Computed values

crystal  system  functional  remark  result
vitreous HfO$_2$  reaction Hf-O + HF → Hf-F + H-O of one molecule with one Hf-O bond, min. found across such bonds  r2SCAN+rVV10  this method missed its lab check on reaction energies; a learned potential made the glass; the search is unsure in glasses with a metal; the attacked bond doesn't fully break  E(product) − E(empty glass) − E(free molecule) -1.73 eV
gas-phase reaction ScMe3 → ScMe2 + Me  -  ωB97M-V//PBE0-D3(BJ)  not checked against measurements  bond dissociation enthalpy, ΔH_298 286.1 kJ/mol; Δ$_r$G (298 K, 1 bar) 249 kJ/mol; Δ$_r$G (500 K, 1 bar) 222 kJ/mol; Δ$_r$G (700 K, 1 bar) 195 kJ/mol